First-principles data

- Co<sub>3</sub>Ga<sub>4</sub>V (P4/mmm): r2SCAN theoretical density 8.701 g cm⁻³, mean nearest-neighbour distance 2.482 Å, a 2.803 Å, cell parameter along the c axis 12.31 Å, average nearest-neighbor distance at the 14-coordinate V site 2.795 Å
- AlBP2 (R3m), -1% uniaxial strain along [0001]: r2SCAN (remark: without LO-TO splitting) highest optical phonon frequency at Γ 724 cm-1
- TiHfAu (P-3m1): LDA volume 17.1 Å³/atom
- GePdSiV (Pmn2<sub>1</sub>): r2SCAN softest optical mode frequency at q = 0 (negative if unstable) 102.6 cm-1
- Sr2TeI2 (R-3m): LDA average electron effective mass 0.58 m0
- AlAs<sub>3</sub>Ga<sub>2</sub>InSb (Amm2), biaxially strained by +3% in the (001) plane: PET-MAD-S 1.6 (machine-learned potential) softest optical mode frequency at q = 0 (negative if unstable) 42.75 cm-1
- MnPbSc (P6<sub>3</sub>/mmc): PBEsol volume 19.1 Å³/atom
- Hg2Be2SSe3 (P3m1): r2SCAN E<sub>f</sub> -0.50 eV/atom
- I<sub>4</sub>NbZn (C2/m), lattice fixed to that of NbCdI<sub>4</sub>: r2SCAN+rVV10 density of states within about 0.2 eV of the Fermi energy 0.746 states/eV per atom
- CaGe<sub>2</sub>MgPt (I-4m2): PBEsol volume 19.0 Å³/atom
- Br<sub>3</sub>INa<sub>4</sub> (Pm-3m): vdW-DF-cx E<sub>f</sub> -1.83 eV/atom
- Al<sub>6</sub>CuRh (P4/mmm): PBEsol+SOC density of states within about 0.2 eV of the Fermi energy 0.396 states/eV per atom
- AcZn2PN4 (I-42m), +1.5% biaxial strain in the (100) plane: r2SCAN cell parameter along the c axis 7.199 Å, theoretical density 7.279 g cm⁻³, mean nearest-neighbour distance 1.886 Å, minimum first-shell distance around Ac 2.583 Å, distance from actinium to the furthest atom in its first coordination sphere 2.583 Å, relative change in the (100) interplanar spacing -1.351 %
- F<sub>2</sub>LaTe<sub>2</sub>Y (P2/m): r2SCAN average electron effective mass 0.45 m0
- TaNbCo3Cu intermetallic (R3m): rev-vdW-DF2 density of states within about 0.2 eV of the Fermi energy 1.235 states/eV per atom
- GeS<sub>4</sub>Sn (Pc): PBEsol volume 25.2 Å³/atom
- Ge<sub>2</sub>MoNb (P3m1): HSE12s calculated E<sub>gap</sub> 0.00 eV
- BaBiO<sub>6</sub>Sb (P312): PBEsol static relative permittivity 11.3
- GaLaNi (C2/m): LDA density of states within about 0.2 eV of the Fermi energy 0.721 states/eV per atom
- BeK<sub>4</sub>P<sub>2</sub> (R-3m): GW (G₀W₀@PBEsol) calculated E<sub>gap</sub> 2.26 eV
- As<sub>2</sub>GaIn (Cm), lattice fixed to that of InGaSb<sub>2</sub>: rev-vdW-DF2 calculated E<sub>gap</sub> 0.00 eV; vs observed: unstrained Ga0.5In0.5As (alloy, F-43m): band gap 0.81 eV
- CaNi2As2 (P-3m1): r2SCAN E<sub>f</sub> -0.68 eV/atom
- InMn (P6/mmm): HSE06 E<sub>f</sub> 0.05 eV/atom
- NaScGeO4 (I-4): SCAN+rVV10 (remark: doubtful) direction-averaged hole mass m<sub>h</sub> (harmonic mean) 4.227 m0
- Cs<sub>2</sub>Pt<sub>3</sub>Te<sub>4</sub> (Fmmm): r2SCAN E<sub>f</sub> -0.76 eV/atom
- LiSc2BiO6 (R3), at 8 GPa: r2SCAN softest optical mode frequency at q = 0 (negative if unstable) 172.8 cm-1, one-third of the trace of the high-frequency dielectric tensor 4.548, directionally averaged long-wavelength refractive index 2.132, extraordinary minus ordinary refractive index -0.071
- ordered In0.5Al0.25Ga0.25Se (C2): MACE-MPA-0 (machine-learned potential) volume 28.3 Å³/atom
- Au<sub>2</sub>Cd<sub>3</sub> (P-3m1): PET-OMat-S (machine-learned potential) elastic constant C<sub>44</sub> 14.61 GPa, polycrystalline Poisson's ratio ν (Hill average) 0.433, polycrystalline P-wave velocity 2.720 km/s, shear sound speed (polycrystalline) 0.936 km/s, Debye temperature from elastic constants 113.0 K
- Cl<sub>4</sub>La<sub>4</sub>S<sub>3</sub>Se (Pm): HISS+SOC calculated E<sub>gap</sub> 2.76 eV
- ZrRhPdCu (Pmmm): PBEsol softest optical mode frequency at q = 0 (negative if unstable) 145.1 cm-1, total EPC strength λ 0.102, mean free path of electrons at room temperature 32.65 nm
- Al<sub>2</sub>CuPdZr<sub>2</sub> (C2/m): LDA magnetization M 0.00 μ_B/atom
- BiGaIn<sub>2</sub>P<sub>2</sub> (Cm): r2SCAN density of states within about 0.2 eV of the Fermi energy 0.028 states/eV per atom